Simulation summary

RPBE gives Ta at the Σ11 (332)[1$\bar{1}$0] symmetric tilt grain boundary of fcc Cu (one solute atom per 1.20 nm²) (remark: only its sign in r2SCAN was checked against measurements) a free-surface minus interface segregation energy per solute atom (Rice-Wang, negative = embrittling), with the solute at its as-cleaved surface site of 0.81 eV. r2SCAN predicts that Bi solute at the Σ17 (530)[001] symmetrical tilt GB in bcc Mo (one solute atom per 0.87 nm²) (remark: only its sign was checked against measurements) has a free-surface minus interface segregation energy per solute atom (Rice-Wang, negative = embrittling), with the solute at its as-cleaved surface site of -2.29 eV and a change in work of separation per unit area (solute left in its as-cleaved position) of -0.42 J/m². RPBE predicts that Ru at the bcc W Σ9 (114)[1$\bar{1}$0] symmetric tilt GB (one solute atom per 0.85 nm²) (remark: only its sign in r2SCAN was checked against measurements) has a change in ideal work of separation per segregant atom, Rice-Wang thermodynamic model, segregant at its most favourable site on either fracture surface (negative if embrittling) of -0.28 eV.